Simulation summary

monoclinic KCr2TiF11 (No. 12) by r2SCAN → calculated E_g sampled on the k-grid (possibly larger than the full-zone gap, set to 0 when less than 0.1 eV) 1.49 eV
monoclinic Gd2SeCl4 (No. 15) by PBE+U → calculated E_g sampled on the k-grid (possibly larger than the full-zone gap, set to 0 when less than 0.1 eV) 2.93 eV
rhombohedral PbCu3Cr4O12 (No. 148) by PBE+U → calculated E_g sampled on the k-grid (possibly larger than the full-zone gap, set to 0 when less than 0.1 eV) 0.11 eV
orthorhombic Y3MnO6 (No. 36) by r2SCAN → calculated E_g sampled on the k-grid (possibly larger than the full-zone gap, set to 0 when less than 0.1 eV) 0.51 eV